compound  symmetry  method  result
tetragonal CsLaTe4  P4/nbm  r2SCAN+rVV10  closest Te–Te contact distance 2.79 angstrom; shortest La–Te distance 3.33 angstrom; shortest Cs–Te distance 3.92 angstrom
hexagonal CuZnAs  P6_3mc  r²SCAN  shortest Cu–As distance 2.41 angstrom; shortest Zn–As distance 2.43 angstrom
C11H9Cl2NO6  P-1  r2SCAN+rVV10  shortest H–O distance 0.97 angstrom; shortest H–N distance 1.04 angstrom; shortest C–H distance 1.08 angstrom; shortest C–O distance 1.22 angstrom; closest C–C contact distance 1.36 angstrom; shortest C–Cl distance 1.72 angstrom
rhombohedral Y3ZrNi8  R3m  r²SCAN  closest Ni–Ni contact distance 2.46 angstrom; shortest Y–Ni distance 2.88 angstrom; shortest Zr–Ni distance 2.89 angstrom
orthorhombic MnFePt2  Cmmm  r²SCAN  shortest Fe–Pt distance 2.69 angstrom; shortest Mn–Pt distance 2.69 angstrom
rhombohedral ordered SrTe0.5Se0.5  R3m  r2SCAN+rVV10  shortest Sr–Se distance 3.14 angstrom; shortest Sr–Te distance 3.30 angstrom
monoclinic CaFe3N3  P2_1/m  r²SCAN  shortest Fe–N distance 1.88 angstrom; shortest Ca–N distance 2.48 angstrom
C6H4CdNO5P  P21/c  r2SCAN+rVV10  shortest H–O distance 1.05 angstrom; shortest H–C distance 1.08 angstrom; shortest C–O distance 1.23 angstrom; shortest N–C distance 1.34 angstrom; closest C–C contact distance 1.38 angstrom; shortest P–O distance 1.51 angstrom
monoclinic KLa5V2O13  C2/m  r²SCAN  shortest V–O distance 1.68 angstrom; shortest La–O distance 2.30 angstrom; shortest K–O distance 2.72 angstrom
trigonal CsAg3SeS  P3m1  r2SCAN+rVV10  shortest Ag–S distance 2.39 angstrom; shortest Ag–Se distance 2.49 angstrom; shortest Cs–S distance 3.62 angstrom
orthorhombic Mo2RhIr  Pmm2  r²SCAN  shortest Mo–Rh distance 2.70 angstrom; shortest Mo–Ir distance 2.71 angstrom
hexagonal ScZr3  P6_3/mmc  r²SCAN  shortest Sc–Zr distance 3.17 angstrom
tetragonal Hf2Ru3Ga  P4/mmm  r²SCAN  shortest Ru–Ga distance 2.67 angstrom; shortest Hf–Ru distance 2.75 angstrom
orthorhombic Ca2Sc3Ge4  Pnma  r²SCAN  closest Ge–Ge contact distance 2.61 angstrom; shortest Sc–Ge distance 2.76 angstrom; shortest Ca–Ge distance 3.00 angstrom
triclinic RbMnSn2Br8  P-1  r2SCAN+U+rVV10  shortest Mn–Br distance 2.55 angstrom; shortest Sn–Br distance 2.68 angstrom; shortest Rb–Br distance 3.48 angstrom
C3H6N8O3  P21/c  r2SCAN+rVV10  shortest H–O distance 1.00 angstrom; shortest H–N distance 1.01 angstrom; shortest O–N distance 1.29 angstrom; shortest C–N distance 1.31 angstrom; closest N–N contact distance 1.31 angstrom
monoclinic Pb2UCl8  C2/m  r2SCAN+rVV10  shortest U–Cl distance 2.55 angstrom; shortest Pb–Cl distance 2.76 angstrom
monoclinic ordered YSn0.5Si0.5  P2_1/m  r²SCAN  shortest Sn–Si distance 2.78 angstrom; shortest Y–Si distance 2.97 angstrom
rhombohedral Li4Np3Se8  R-3m  r2SCAN+rVV10  shortest Li–Se distance 2.47 angstrom; closest Li–Li contact distance 2.69 angstrom; shortest Np–Se distance 2.82 angstrom
cubic BaPu2O4  Fd-3m  r²SCAN  shortest Pu–O distance 2.38 angstrom; shortest Ba–O distance 2.58 angstrom
monoclinic K3Nb2S11  C2/c  r2SCAN+rVV10  closest S–S contact distance 2.07 angstrom; shortest Nb–S distance 2.22 angstrom; shortest K–S distance 3.19 angstrom
tetragonal MoRh3Pt12  P4/mmm  r²SCAN  shortest Rh–Pt distance 2.74 angstrom; shortest Mo–Pt distance 2.75 angstrom; closest Pt–Pt contact distance 2.75 angstrom
C5H9FN2O3  P212121  r2SCAN+rVV10  shortest H–N distance 1.02 angstrom; shortest C–H distance 1.09 angstrom; shortest C–O distance 1.25 angstrom; shortest C–F distance 1.41 angstrom
monoclinic (NH4)2MgF4  P2_1/c  r2SCAN+rVV10  shortest N–H distance 1.03 angstrom; shortest H–F distance 1.71 angstrom; shortest Mg–F distance 1.99 angstrom
tetragonal LaIn2Sn  P4/mmm  r²SCAN  closest In–In contact distance 3.34 angstrom; shortest La–Sn distance 3.34 angstrom
RbNa2CrF6  P21/c  r2SCAN+U  shortest Cr–F distance 1.90 angstrom; shortest Na–F distance 2.20 angstrom; shortest Rb–F distance 2.74 angstrom
rhombohedral Cs3Rb3CdI8  R-3m  r2SCAN+rVV10  shortest Cd–I distance 3.05 angstrom; shortest Rb–I distance 3.61 angstrom; shortest Cs–I distance 3.77 angstrom
Ti3VGa2  P-3m1  r²SCAN  shortest Ti–Ga distance 2.59 angstrom; shortest Ti–V distance 2.70 angstrom
hexagonal CeIBr  P6_3/mmc  r2SCAN+rVV10  shortest Ce–Br distance 3.04 angstrom; shortest Ce–I distance 3.22 angstrom
rhombohedral CuMnTeS  R3m  r²SCAN  shortest Cu–S distance 2.26 angstrom; shortest Mn–S distance 2.39 angstrom; shortest Cu–Te distance 2.54 angstrom
cubic Ti3Sn  Pm-3m  r²SCAN  shortest Ti–Sn distance 2.96 angstrom; closest Ti–Ti contact distance 2.96 angstrom
InSb3  P4/nmm  r2SCAN+rVV10  closest Sb–Sb contact distance 2.83 angstrom; shortest In–Sb distance 2.93 angstrom